Calculated properties

We ran DFT (r2SCAN) on the (012) surface plane of Gd2CrNiSi4 (space group Pmmn) and found that its surface energy is 1.6 J/m². When the (011) surface plane of GeO2 (space group Pnma) is calculated with DFT (r2SCAN), the surface energy is 0.6 J/m². When the (112) surface plane of FePd6Au (space group P4/mmm) is calculated with DFT (r2SCAN), the surface energy is 1.5 J/m². We ran DFT (r2SCAN) on the (110) surface plane of K3Sr5Nb4V4O24 (space group C2) (remark: may be polar) and found that its surface energy is 1.1 J/m². We ran r²SCAN+U on the (100) surface of MnFeF5 (space group P21/c) (remark: perhaps lowered by a distortion) and found that its surface energy is 0.5 J/m². We ran r²SCAN+rVV10 on the (0001) surface plane of HgAs2 (space group P-3m1) and found that its surface energy is 0.2 J/m². We ran DFT (r2SCAN) on the (100) surface plane of willemite-II Si3N4 and found that its surface energy is 2.9 J/m². Experimentally, Si3N4 (phase not stated) has a mean surface energy of 1.8 J/m² (clean powder surface). When the (102) surface of HfFeGaH (space group P4/nmm) is calculated with DFT-PBEsol, the surface energy is 1.7 J/m². When the (10-11) surface of Zr2Nb4Mn7 (space group R-3m) (no spin) is calculated with DFT-PBEsol, the surface energy is 3.0 J/m². When the (10-14) surface plane of ScTi4Mn2 (space group R-3m) is calculated with DFT (r2SCAN), the surface energy is 1.5 J/m². We ran DFT (r2SCAN) on the (011) surface of RbPO3 (space group Immm) (remark: perhaps lowered by a distortion) and found that its surface energy is 0.1 J/m². When the (10-11) surface of ScTiFe3Si (space group P63mc) is calculated with DFT (r2SCAN), the surface energy is 2.4 J/m². We ran r²SCAN+rVV10 on the (001) surface plane of Bi2Sb2TeSe5 (space group P-1) and found that its surface energy is 0.1 J/m². We ran DFT (r2SCAN) on the (02-21) surface plane of IrTeO6 (space group R-3) and found that its surface energy is 0.7 J/m². We ran DFT (r2SCAN) on the (001) surface plane of AgSbSe (space group P21/c) and found that its surface energy is 0.1 J/m². We ran DFT (r2SCAN) on the (311) surface plane of TaReOsAl (space group F-43m) and found that its surface energy is 3.2 J/m². We ran DFT (r2SCAN) on the (001) surface plane of CsCuGeS4 (space group P42/mnm) and found that its surface energy is 0.1 J/m². We ran r²SCAN+rVV10 on the (102) surface plane of ScMgPS (space group Pnma) and found that its surface energy is 1.0 J/m². When the (10-11) surface of Nb4Mn6NiBe (space group P-3m1) (no spin) is calculated with DFT-PBEsol, the surface energy is 3.4 J/m². We ran DFT (r2SCAN) on the (0001) surface plane of Fe4GeO8 (space group R3m) and found that its surface energy is 0.9 J/m². When the (110) surface plane of (NH4)5KTa6Cl20 (space group Cm) is calculated with DFT (r2SCAN), the surface energy is 0.1 J/m². We ran DFT (r2SCAN) on the (103) surface plane of Mn2RuAl2Ge (space group P4/mmm) and found that its surface energy is 1.4 J/m². When the (211) surface plane of full-Heusler Rh2MnSi is calculated with DFT (r2SCAN), the surface energy is 2.0 J/m². We ran DFT (r2SCAN) on the (110) surface of K2Se2O7 (space group C2) and found that its surface energy is 0.2 J/m². When the (0001) surface plane of FrHgSb (space group P63/mmc) is calculated with r²SCAN+rVV10, the surface energy is 0.4 J/m². When the (001) surface plane of Be2SiSe4 (space group I-4) is calculated with r²SCAN+rVV10, the surface energy is 0.7 J/m². We ran r²SCAN+rVV10 on the (111) surface plane of CaPb3OSe3 (space group P4/mmm) (remark: perhaps lowered by a distortion) and found that its surface energy is 0.2 J/m². We ran r²SCAN+U on the (110) surface plane of FeMoF6 (space group C2/m) and found that its surface energy is 0.5 J/m². When the (11-21) surface plane of NbMnSi (space group P-62m) is calculated with DFT (r2SCAN), the surface energy is 2.2 J/m². We ran DFT (r2SCAN) on the (130) surface plane of Ti3BeO (space group Cmcm) and found that its surface energy is 2.0 J/m². We ran DFT (r2SCAN) on the (201) surface of Ti4MnGa3 (space group P4/mmm) and found that its surface energy is 1.6 J/m². When the (30-31) surface plane of Mn3VTe4 (space group P63/mmc) is calculated with r²SCAN+rVV10, the surface energy is 0.7 J/m².